Simulation summary

| compound | symmetry | system | method | remark | smallest-magnitude principal value of the ¹⁷O hyperfine tensor [MHz] | ¹⁷O A-tensor eigenvalue of intermediate magnitude [MHz] | ¹⁷O HFC principal value Aii (greatest in magnitude) [MHz] | core spin-polarisation contribution to A_iso(¹⁷O) [MHz] |
|---|---|---|---|---|---|---|---|---|
| monoclinic ZrO₂ | P2₁/c | Nb_Zr–Ge_Zr complex, charge -2, spin 1/2, about C1 symmetry, nucleus: O with 1 Nb at 2.02 Å and 2 Zr at 2.11 to 2.16 Å, 2.02 Å from the atom with the most spin | hybrid DFT (HSE06) | - | -4.58 | 6.20 | 8.55 | 1.04 |
| m-HfO₂ | - | Nᵢ–Zr_Hf complex, charge 0, spin 1/2, about C1 symmetry, nucleus: O with 3 Hf at 2.04 to 2.15 Å, 2.51 Å from the atom with the most spin | hybrid DFT (HSE06) | this charge is never the stable one | -5.87 | -6.10 | -32.2 | 7.10 |
| β-Ga₂O₃ | C2/m | Ag_Ga defect, charge -1, spin 1/2, on the Ga site with 6 O at a mean 2.00 Å, about C1 symmetry, nucleus: O with 3 Ga at 1.85 to 2.07 Å and 1 Ag at 2.14 Å, 2.14 Å from the atom with the most spin | hybrid DFT (HSE06) | - | -33.8 | -33.9 | -98.5 | 17.9 |
| rutile TiO₂ | P4₂/mnm | Ru_Ti defect, charge +3, spin 1/2, about Cs symmetry, nucleus: O with 3 Ti at 1.88 to 1.99 Å, 5.45 Å from the atom with the most spin, mean of 4 alike | hybrid DFT (HSE06) | - | -1.35 | -1.42 | -1.93 | 0.03 |
| theta-Al₂O₃ | C2/m | V_O–Ga_Al complex, charge +1, spin 1/2, on the Al site with 4 O at a mean 1.77 Å and the O site with 3 Al at a mean 1.83 Å, about Cs symmetry, nucleus: O with 3 Al at 1.75 to 1.89 Å, 3.12 Å from the atom with the most spin, mean of 2 alike | hybrid DFT (HSE06) | this charge is never the stable one | -6.73 | -6.82 | -14.6 | 1.87 |
| HfZrO₄ | Pc | Si_Hf–C_O complex, polar orthorhombic phase, Hf and Zr in alternate (001) planes, charge +1, spin 1/2, on the O site with 2 Hf and 1 Zr at a mean 2.11 Å, about C1 symmetry, nucleus: O with 1 C at 1.44 Å, 1 Hf at 2.13 Å and 2 Zr at 2.26 to 2.87 Å, 1.44 Å from the atom with the most spin | hybrid DFT (HSE06) | - | 5.24 | 7.67 | -33.3 | 9.44 |